At the r2SCAN meta-GGA level, an O atom (bonded to 1 Ga and 2 Zn; to 1 Ga and 3 Zn without the defect; 2.24 Å from the defect) at interstitial H (charge -1; as a hydroxyl; nearest metals Zn at 2.4 Å, Zn at 2.4 Å, Ga at 2.5 Å, In at 2.9 Å and Ga at 2.9 Å) in amorphous InGaZnO4 with a low mass density of 5.53 g cm⁻³ (remark: not checked against measurements; a learned potential made the glass; metals trap two of the electrons, and in HSE06 such forms are almost never as stable as charge +1; includes a lasting rearrangement of the glass; without the cell's charged background, about 0.2 eV higher per unit of positive charge; with the core hole its sign may differ) shows an O 1s BE shift (initial state only) vs. mean O BE of the defect-free film of 0.08 eV and a defect-induced initial-state shift in the O 1s binding energy of the same atom of -0.72 eV.